{"compound": "CsP3SnZn2", "space_group": "P42/mmc", "method": "r2SCAN meta-GGA", "density [g/cm3]": 4.62, "formation energy ΔE_cp relative to the most competing phases [meV per atom]": 38, "cohesive energy [eV per atom]": 2.80}
{"compound": "Ba2K3N", "space_group": "P-3m1", "method": "r2SCAN meta-GGA", "density [g/cm3]": 2.24, "formation energy ΔE_cp relative to the most competing phases [meV per atom]": 58, "cohesive energy [eV per atom]": 2.14, "DOS at the Fermi level [per eV per atom]": 0.59}
{"compound": "Ba3O11Pb2Si3", "space_group": "P-6", "method": "r2SCAN meta-GGA", "density [g/cm3]": 5.43, "formation energy ΔE_cp relative to the most competing phases [meV per atom]": 18, "cohesive energy [eV per atom]": 5.80}
{"compound": "B2BeO4", "space_group": "I-42d", "method": "r2SCAN meta-GGA", "density [g/cm3]": 3.42, "formation energy ΔE_cp relative to the most competing phases [meV per atom]": 124, "cohesive energy [eV per atom]": 6.52}
{"compound": "CuNi2Sr2", "space_group": "P-3m1", "method": "r2SCAN meta-GGA", "density [g/cm3]": 4.61, "formation energy ΔE_cp relative to the most competing phases [meV per atom]": 8, "cohesive energy [eV per atom]": 3.41, "DOS at the Fermi level [per eV per atom]": 0.71}
{"compound": "F4NaU", "space_group": "P3", "method": "r2SCAN+U", "density [g/cm3]": 6.76, "formation energy ΔE_cp relative to the most competing phases [meV per atom]": 4}
{"compound": "BiPS6SiSn", "space_group": "R3", "method": "r2SCAN meta-GGA", "density [g/cm3]": 3.65, "cohesive energy [eV per atom]": 3.60}
{"compound": "BaGeSr", "space_group": "Pnma", "method": "LAK", "density [g/cm3]": 4.37}
{"compound": "Dy2MgO6Ti", "space_group": "Pm", "method": "r2SCAN meta-GGA", "density [g/cm3]": 6.40, "formation energy ΔE_cp relative to the most competing phases [meV per atom]": 89}
{"compound": "O47Sn24", "space_group": "Amm2", "system": "ISPIN = 1", "method": "r2SCAN meta-GGA", "density [g/cm3]": 6.87, "cohesive energy [eV per atom]": 4.81}
{"compound": "As2MoTe2", "space_group": "P3m1", "method": "r2SCAN+rVV10", "density [g/cm3]": 6.44, "formation energy ΔE_cp relative to the most competing phases [meV per atom]": 9, "cohesive energy [eV per atom]": 3.60}
{"compound": "2H-tungsten sulfoselenide", "method": "r2SCAN+rVV10", "density [g/cm3]": 8.45, "formation energy ΔE_cp relative to the most competing phases [meV per atom]": 7, "cohesive energy [eV per atom]": 5.48}
{"compound": "Al2CuNaTe4", "space_group": "P21/m", "method": "r2SCAN+rVV10", "density [g/cm3]": 4.51, "cohesive energy [eV per atom]": 3.38}
{"compound": "W2Si3As3S4", "space_group": "P-3", "method": "r2SCAN+D4", "density [g/cm3]": 5.31, "formation energy ΔE_cp relative to the most competing phases [meV per atom]": 18}
{"compound": "defect chalcopyrite mercury thiogallate", "method": "r2SCAN+rVV10", "density [g/cm3]": 4.96, "formation energy ΔE_cp relative to the most competing phases [meV per atom]": -26, "cohesive energy [eV per atom]": 3.41, "observed": "density 4.95 g/cm³ (chalcopyrite type)"}
{"compound": "O6Pd3Te", "space_group": "R-3", "method": "r2SCAN meta-GGA", "density [g/cm3]": 7.61, "formation energy ΔE_cp relative to the most competing phases [meV per atom]": 110, "cohesive energy [eV per atom]": 3.78}
{"compound": "Mn7Ni4Al5", "space_group": "P-43m", "method": "r2SCAN meta-GGA", "density [g/cm3]": 6.07, "formation energy ΔE_cp relative to the most competing phases [meV per atom]": 53, "cohesive energy [eV per atom]": 4.03, "DOS at the Fermi level [per eV per atom]": 0.45}
{"compound": "GeIrTe", "space_group": "P213", "method": "r2SCAN+rVV10", "density [g/cm3]": 10.86, "formation energy ΔE_cp relative to the most competing phases [meV per atom]": 247, "cohesive energy [eV per atom]": 4.90, "DOS at the Fermi level [per eV per atom]": 0.83}
{"compound": "MoS4W", "space_group": "R3m", "method": "r2SCAN+rVV10", "density [g/cm3]": 6.25, "formation energy ΔE_cp relative to the most competing phases [meV per atom]": 1, "cohesive energy [eV per atom]": 5.40}
{"compound": "Cu2Ga2SSe3", "space_group": "C2", "method": "r2SCAN meta-GGA", "density [g/cm3]": 5.30, "formation energy ΔE_cp relative to the most competing phases [meV per atom]": 4, "cohesive energy [eV per atom]": 3.61}
{"compound": "AlCa2Li", "space_group": "Fm-3m", "method": "r2SCAN meta-GGA", "density [g/cm3]": 1.72, "formation energy ΔE_cp relative to the most competing phases [meV per atom]": -4, "DOS at the Fermi level [per eV per atom]": 0.62}
{"compound": "Al2BeHfN4", "space_group": "Pc", "method": "r2SCAN meta-GGA", "density [g/cm3]": 5.74, "formation energy ΔE_cp relative to the most competing phases [meV per atom]": 113, "cohesive energy [eV per atom]": 6.07}
{"compound": "Tl2NiMnO6", "space_group": "Ibca", "method": "r2SCAN+U", "density [g/cm3]": 8.40, "formation energy ΔE_cp relative to the most competing phases [meV per atom]": 117}
{"compound": "CoFeLuSi2", "space_group": "I-4m2", "method": "r2SCAN meta-GGA", "density [g/cm3]": 8.18, "formation energy ΔE_cp relative to the most competing phases [meV per atom]": 20, "cohesive energy [eV per atom]": 5.25, "DOS at the Fermi level [per eV per atom]": 0.41}
{"compound": "NaSb", "space_group": "P21/c", "method": "r2SCAN+rVV10", "density [g/cm3]": 4.14, "formation energy ΔE_cp relative to the most competing phases [meV per atom]": -30, "cohesive energy [eV per atom]": 2.40, "observed": "density 4.03 g/cm³ (monoclinic, calculated from crystal structure)"}
{"compound": "CoNiSi4", "space_group": "R-3m", "method": "r2SCAN meta-GGA", "density [g/cm3]": 5.03, "formation energy ΔE_cp relative to the most competing phases [meV per atom]": -25, "cohesive energy [eV per atom]": 5.10, "DOS at the Fermi level [per eV per atom]": 0.17}
{"compound": "Ag2BeS4Sn", "space_group": "I-4", "method": "r2SCAN meta-GGA", "density [g/cm3]": 4.62, "formation energy ΔE_cp relative to the most competing phases [meV per atom]": 2, "cohesive energy [eV per atom]": 3.62}
{"compound": "magnesium nitride", "space_group": "R-3m", "method": "r2SCAN meta-GGA", "density [g/cm3]": 2.32, "cohesive energy [eV per atom]": 3.59, "observed": "Mg3N2 (Ia-3): cohesive energy 442.96 kcal/mol (enthalpy of atomisation at 298.15 K); Mg3N2 (body-centred cubic, Ia-3): density 2.71 g/cm³"}
{"compound": "K12O6Ta", "space_group": "R-3", "method": "r2SCAN meta-GGA", "density [g/cm3]": 1.84, "formation energy ΔE_cp relative to the most competing phases [meV per atom]": 65, "cohesive energy [eV per atom]": 3.21, "DOS at the Fermi level [per eV per atom]": 0.26}
{"compound": "Co4Ni4Pd", "space_group": "I4/mmm", "method": "r2SCAN meta-GGA", "density [g/cm3]": 9.54, "formation energy ΔE_cp relative to the most competing phases [meV per atom]": 51, "cohesive energy [eV per atom]": 4.57, "DOS at the Fermi level [per eV per atom]": 0.85}
{"compound": "Al2CuKTe4", "space_group": "C2/c", "method": "r2SCAN meta-GGA", "density [g/cm3]": 4.02, "cohesive energy [eV per atom]": 3.24}
{"compound": "Cs2ZnTiO4", "space_group": "P21", "method": "r2SCAN meta-GGA", "density [g/cm3]": 4.84, "formation energy ΔE_cp relative to the most competing phases [meV per atom]": 2, "cohesive energy [eV per atom]": 4.73}